Calculated properties

Calculations on the reaction MoO2F* → MoOF* + O* on Mo(110) with rev-vdW-DF2 (remark: this method missed its lab check) yield a forward barrier E_a,fwd, referenced to the adsorbed reactant of 0.25 eV.

With RPBE//rev-vdW-DF2, we obtain for CCHCHCH(C)O* → CCHCHCHO* + C* on Ru(101̄1) a forward barrier E_a,fwd, referenced to the adsorbed reactant of 0.59 eV.